Formula; Case; Theory; Remark; Result
Si(111), with one H on each top Si atom; etch step (*Si)3SiH + HF(g) + H2O(g) → (*Si)2SiHF + *SiH + H2O(g) (HF breaking the Si-Si back bond, with H2O as the proton's relay), 1.15 nm² cell; transition-state theory on rev-vdW-DF2//r2SCAN+rVV10; r2SCAN+rVV10 missed its lab check on barriers; "lg(k/s⁻¹) at 25 °C, reactant already adsorbed -20.1; lg(k/s⁻¹) at 250 °C, reactant already adsorbed -6.9; lg(k/s⁻¹) at 600 °C, reactant already adsorbed 0.1"
α-cristobalite SiO2(101) terminated by 4.9 non-geminal single silanol groups per nm²; "reaction O-Zr(NEtMe)3* + NH3 → O-Zr(NH2)(NEtMe)2* + HNEtMe (co-reactant's ligand exchange; following O-H* + Zr(NEtMe)4 → O-Zr(NEtMe)3* + HNEtMe; the grafted Zr is bonded to one O and one OH of the surface), 1.63 nm² surface cell"; transition-state theory on RPBE//r2SCAN+rVV10; "r2SCAN+rVV10 missed its lab check on barriers; a lower path may exist; the products lie above the transition state"; common logarithm of the rate constant in s⁻¹ for the adsorbed reactant to cross the barrier at 300 °C 9.0
clean Si(001)-2×1, with its top two layers of Ge; "reaction Si2H6(g) → SiH3* + SiH3* (dissociative adsorption; the two halves go to neighbouring atoms of two dimers in one row) at whichever two nearby dimer atoms give the lowest path (bare Ge and bare Ge), 2.36 nm² cell"; transition-state theory on r2SCAN+rVV10; this method missed its lab check on barriers; "common logarithm of the rate constant in s⁻¹ for the adsorbed reactant to cross the barrier at 800 °C 7.5; common logarithm of the rate constant in s⁻¹ for the adsorbed reactant to cross the barrier at 1000 °C 8.2"